| Formula | Symmetry | Theory | Remark | Calculated band gap [eV] |
|---|---|---|---|---|
| VZr$_3$N$_4$ | Pm-3m | LDA | not the ground state | 0.00 |
| AgSi2P3 | Cm | HSE06 | doubtful | 0.46 |